Calculated properties

formula & space group & system & method & computed E$_g$ [eV] \\
\hline
Hf$_3$As$_2$S$_3$ (10$\bar{1}$0) & #189 & 12.3 Å slab & r2SCAN meta-GGA & 0.00 \\